First-principles data

formula, space group, case, functional, remark, result, experiment
LiAlO2 (lithium aluminum oxide), P63/mmc, -, DFT-PBEsol, doubtful: it includes the strain energy of another functional's geometry, energy relative to the P3m1 phase -59.03 meV per atom, -
Pb3SSeTe, Cm, -, DFT-PBE, -, V/N 31.6 A^3/atom, -
cadmium cobalt oxide CdCoO2, R-3m, -, DFT-HSE06, -, maximum atom-resolved spin moment 2.623 Bohr magnetons, -
barium titanium tin oxide Ba2TiSnO6, P4/mmm, (001) in-plane biaxial strain of +1%, MACE-MPA-0 (machine-learned potential), -, V/N 14.0 A^3/atom, -
lithium magnesium manganese oxide Li2MgMn3O8, R-3m, -, DFT-PBE, -, heat of formation -2.02 eV atom⁻¹, -
InBP2, P-3m1, -, PET-OMat-S (machine-learned potential), -, V/N 18.0 A^3/atom, -
SnPb3Te4, R3m, -, optB88-vdW, -, heat of formation -0.43 eV atom⁻¹, -
nickel vanadium telluride NiVTe4, P21/m, -2.4% uniaxial strain parallel to [010], MACE-MPA-0 (machine-learned potential), -, V/N 25.8 A^3/atom, -
copper palladium hydride Cu2PdH2, I4/mmm, -, DFT-PBEsol, -, frequency of the lowest Γ-point optical mode (negative values denote imaginary frequencies) 109.6 cm⁻¹, -
2H-tungsten diselenide, P63/mmc, -, GW (G₀W₀@PBE), doubtful, calculated energy band gap 1.11 eV, band gap 1.2 eV (n-type)
Al2As5BGaIn, R3m, using the InBGaAl2P5 cell parameters, HSEsol, -, calculated min. direct gap 0.203 eV, -
tantalum niobium sulfide Ta3NbS10, P4mm, -, PW91, -, D(E) averaged from about 0.4 eV below to about 0.4 eV above EF 0.447 states/eV per atom, -